Calculated properties

Task: estimate the r2SCAN+rVV10 result for a neutral Sb atom on Ge's site in bare Ge(001)-2×1 surface (1.28 nm² surface cell).
Answer: average bond length between a Sb atom in the sixth atomic layer and its host neighbors 2.63 angstrom and mean length of the Sb atom's bonds to the host (in the ninth atomic layer) 2.62 Å